Calculated properties

The $\mathrm{Zr_{In}}$–$\mathrm{O_{i}}$ complex in bixbyite In$_{2}$O$_{3}$ [Ia-3] (charge 0, spin 1/2, on the In site with 6 O at a mean 2.19 Å, about C1 symmetry, nucleus: In with 6 O at 2.13 to 2.27 Å, 3.11 Å from the atom with the most spin) was studied in r2SCAN on HSE06 geometries (remark: this charge is never the stable one), where its e²Qq/h of ¹¹⁵In equals 161 MHz and its net spin within the atom's Voronoi cell equals -0.003 electrons.